Computed values

r2SCAN gives Sn-site Ru (Ru_Sn) in cassiterite (SnO₂) (net spin 3 μB at charge +1 and 2 μB at charge 0) (remark: such energies were too low in their lab check) a vertical emission energy if radiative (electron capture at charge +1) of 0.33 eV, a vertical photoionization energy (electron release from charge 0) of 1.56 eV, a vertical emission energy if radiative (hole capture at charge 0) of 0.22 eV and a vertical photoionization energy (hole release from charge +1) of 1.44 eV.
HSE06 predicts that a Fe–F defect pair (Fe_Ga–Fᵢ) in α-GaN (net spin 3 μB at charge +1 and 4 μB at charge 0, in a metastable form at charge 0) (remark: the same atoms are lower as another defect; may be a broken-symmetry spin state; the pair isn't bound at some charges; such energies were too low in their lab check) has a vertical emission energy if radiative (electron capture at charge +1) of 2.11 eV and a vertical photoionization energy (hole release from charge +1) of 1.10 eV.
r2SCAN predicts that Fe on La's site in hexagonal La2O3 [P-3m1] (net spin 6 μB at charge +3 and 7 μB at charge +2, in a metastable form at charge +3) (remark: the same atoms are lower as another defect; may be a broken-symmetry spin state; the spin is unsure; a lower electronic state was found; such energies were too low in their lab check) has a vertical emission energy if radiative (electron capture at charge +3) of 2.78 eV.
DD-r2SCAN predicts that Ti-site vanadium in anatase TiO₂ (net spin 1 μB at charge +2 and 0 μB at charge +1) (remark: the same atoms are lower as another defect; such values missed their lab check) has a vertical emission energy if radiative (electron capture at charge +2) of 1.63 eV.
r2SCAN predicts that Mn on B's site in BN [F-43m] (net spin 1 μB at charge +1 and 2 μB at charge 0, in a metastable form at charge 0) (remark: a lower electronic state was found; such energies were too low in their lab check) has a vertical emission energy if radiative (electron capture at charge +1) of 2.32 eV, a vertical photoionization energy (electron release from charge 0) of 3.59 eV, a vertical emission energy if radiative (hole capture at charge 0) of 1.40 eV and a vertical photoionization energy (hole release from charge +1) of 2.67 eV.
HSE06 gives Al-site Re (Re_Al) in corundum (Al₂O₃) (net spin 2 μB at charge 0 and 1 μB at charge -1) (remark: such energies were too low in their lab check) a vertical emission energy if radiative (electron capture at charge 0) of 1.00 eV, a vertical photoionization energy (electron release from charge -1) of 3.24 eV, a vertical emission energy if radiative (hole capture at charge -1) of 4.88 eV and a vertical photoionization energy (hole release from charge 0) of 7.12 eV.
HSE06 gives N on O's site in HfZrO4 [Pc] (on the O site with 2 Hf + 2 Zr neighbours at a mean 2.19 Å, net spin 1 μB at charge +4 and 0 μB at charge +3) (remark: it has rearranged away from the named sites; one charge is never the lowest (negative U); such energies were too low in their lab check) a vertical emission energy if radiative (electron capture at charge +4) of 3.00 eV.
HISS gives Y-site Si (Si_Y) in bixbyite Y₂O₃ (on the Y site with 6 O neighbours at a mean 2.28 Å, net spin 0 μB at charge -1 and 1 μB at charge -2, in a metastable form at charge -1) (remark: it has rearranged away from the named sites; the host also self-traps holes; such values missed their lab check) a vertical emission energy if radiative (hole capture at charge -2) of 4.33 eV.
HSE06 predicts that a vacancy–F defect pair (V_In–Fᵢ) in bixbyite In₂O₃ (on the In site with 6 O neighbours at a mean 2.19 Å, net spin 2 μB at charge 0 and 1 μB at charge -1) (remark: the same atoms are lower as another defect; one charge is never the lowest (negative U); the host also self-traps holes; such energies were too low in their lab check) has a vertical emission energy if radiative (hole capture at charge -1) of 0.67 eV.
DD-r2SCAN gives a La–Cu defect pair (La_Hf–Cuᵢ) in monoclinic HfO₂ [P2₁/c, #14] (net spin 1 μB at charge +1 and 0 μB at charge 0) (remark: the host also self-traps holes; such values missed their lab check) a vertical emission energy if radiative (hole capture at charge 0) of 1.38 eV and a vertical photoionization energy (hole release from charge +1) of 4.73 eV.
HISS gives Ge-site B (B_Ge) in quartz-type GeO₂ (net spin 1 μB at charge 0 and 0 μB at charge -1) (remark: such values missed their lab check) a vertical emission energy if radiative (electron capture at charge 0) of 1.71 eV, a vertical photoionization energy (electron release from charge -1) of 5.70 eV, a vertical emission energy if radiative (hole capture at charge -1) of 1.22 eV and a vertical photoionization energy (hole release from charge 0) of 5.20 eV.
r2SCAN predicts that N on O's site in monoclinic ZrO2 [P21/c] (on the O site with 3 Zr neighbours at a mean 2.09 Å, net spin 1 μB at charge +2 and 0 μB at charge +1, in a metastable form at charge +1) (remark: it has rearranged away from the named sites; one charge is never the lowest (negative U); such energies were too low in their lab check) has a vertical emission energy if radiative (electron capture at charge +2) of 1.55 eV.